First-principles data

Compound, Space group, Case, Method, Result
NbBiPb₂O₆, "C2/m, No. 12", -, r²SCAN, onset of the high-absorption region (α ≥ 10/μm) 3.064 eV; 589 nm reflectivity 23.56 %; n at 589 nm 2.887; optical constant k at λ = 589 nm 0.001; n at 193 nm 2.200; optical constant k at λ = 193 nm 1.697
ordered CdS₀.₈Se₀.₂, "I4/m, No. 87", +2% [001] uniaxial strain, mBJ, onset of the high-absorption region (α ≥ 10/μm) 3.353 eV; 589 nm reflectivity 21.58 %; n at 589 nm 2.735; optical constant k at λ = 589 nm 0.002; n at 193 nm 1.765; optical constant k at λ = 193 nm 1.753
LuSeH, "P-6m2, No. 187", -, PBEsol, onset of the high-absorption region (α ≥ 10/μm) 2.867 eV; 589 nm reflectivity 31.38 %; n at 589 nm 3.529; optical constant k at λ = 589 nm 0.239; n at 193 nm 2.003; optical constant k at λ = 193 nm 2.441
ordered In₀.₅Ga₀.₅Cl₃, "C2, No. 5", -, DD-r²SCANH, onset of the high-absorption region (α ≥ 10/μm) 7.062 eV; 589 nm reflectivity 7.603 %; n at 589 nm 1.761; optical constant k at λ = 589 nm 0.000; n at 193 nm 2.072; optical constant k at λ = 193 nm 0.000
TlSnAgS₃, "Cmcm, No. 63", (001) in-plane biaxial strain of -0.8%, HSE06, onset of the high-absorption region (α ≥ 10/μm) 2.183 eV; 589 nm reflectivity 34.64 %; n at 589 nm 3.822; n at 193 nm 1.584; optical constant k at λ = 193 nm 1.960
Sc₆TeO₁₂, "R-3, No. 148", at 12 GPa, PBEsol, onset of the high-absorption region (α ≥ 10/μm) 4.704 eV; 589 nm reflectivity 15.24 %; n at 589 nm 2.281; optical constant k at λ = 589 nm 0.000; n at 193 nm 2.751
SiSSe, "P2₁/c, No. 14", "+2% strain along the [001] axis, no transverse cell relaxation", LC-ωPBE, onset of the high-absorption region (α ≥ 10/μm) 9.152 eV; 589 nm reflectivity 8.993 %; n at 589 nm 1.857; optical constant k at λ = 589 nm 0.000; n at 193 nm 2.054; optical constant k at λ = 193 nm 0.000
AlBi₂S₄I, "C2/m, No. 12", "under biaxial strain of +2% in the (001) plane, other dimensions fixed", PBEsol, onset of the high-absorption region (α ≥ 10/μm) 2.232 eV; 589 nm reflectivity 37.94 %; n at 589 nm 4.187; optical constant k at λ = 589 nm 0.289; n at 193 nm 1.554; optical constant k at λ = 193 nm 1.337